| Compound | Space group | Case | Method | Result |
|---|---|---|---|---|
| ordered Ta$_{0.5}$Nb$_{0.5}$C | R$\bar{3}$m | spin-orbit: if heavy | Eliashberg theory (on r²SCAN's linear response, with PBEsol's spin-orbit correction) | ξ$_{0}$ (clean limit, r2SCAN + any SOC correction) 44 nm; relative width of the superconducting gap distribution on the Fermi surface in r2SCAN, with any spin-orbit coupling correction 27 %; λ⟨ω²⟩ (r2SCAN, with any SOC correction) 1264 meV² |
| Pt$_{10}$Zn$_{7}$Ga$_{3}$ | Pmm2 | (120)-oriented surface | r2SCAN | E$_{surf}$ 1.2 J/m² |
| BiScSe3 | R3m | - | r2SCAN | calculated minimum direct energy gap 1.60 eV; calculated band gap with SOC 0.67 eV |
| RbK2InAs2 | Ibam | temperature: 300 | PBEsol | c-axis lattice thermal conductivity at 300 K (BTE, PBEsol) 0.53 W/mK |
| BeGa2GeN4 | P-42m | - | r2SCAN | mean sound velocity (Debye average) 5.28 km s⁻¹; maximum speed of sound in any direction 8.87 km s⁻¹; lowest elastic wave velocity along any direction 3.81 km s⁻¹; polycrystalline acoustic impedance 45.9 MRayl; κ$_{min}$ (Cahill, 300 K) 1.52 W/mK |
| Ge$_{2}$SiAs$_{2}$ | C2/m | - | r²SCAN0 | E$_{f}$ 0.0 eV atom⁻¹ |
| Cs$_{3}$Ca$_{2}$Mo$_{2}$O$_{8}$(AsO$_{4}$) | C2/c | - | r2SCAN | magnetic moment per atom 0.0 μB per atom |
| Au$_{3}$Cd$_{2}$In | P$\bar{3}$m1 | - | PBEsol | E$_{f}$ -0.2 eV atom⁻¹ |